Crystal & Space group & Case & Method & Distance from the Ta atom to its nearest neighbour, Te (charge +5) [Å] & Distance from the Ta atom to its nearest neighbour, Te (charge +4) [Å] & Distance from the Ta atom to its nearest neighbour, Te (charge +3) [Å] & Distance from the Ta atom to its nearest neighbour, Te (charge +1) [Å] \\
\hline
rhombohedral Bi2Te3 & R-3m & interstitial Ta & r2SCAN+rVV10 & 2.70 & 2.81 & 2.84 & 2.77 \\